{"formula": "PdPt3Ge2", "sg": "#26", "xc": "r2SCAN", "states at Fermi level with spin-orbit coupling [per eV per atom]": 0.17}
{"formula": "KAgPu2S4", "sg": "Cmcm", "xc": "HSE06", "calculated least direct gap [eV]": 1.76}
{"formula": "CdInAlCl6", "sg": "P312", "xc": "r²SCAN+rVV10", "mean electron mass [m_e]": 0.67}
{"formula": "RuI3Cl", "sg": "#63", "xc": "r²SCAN+rVV10 shifted to the HSE06 gap", "refractive index at long wavelengths": 3.41, "electronic permittivity": 11.6, "refractive index at 589 nm": 2.40, "birefringence at long wavelengths": 0.229, "birefringence at 589 nm": 0.504, "onset of direct absorption at 1 per μm [eV]": 1.09}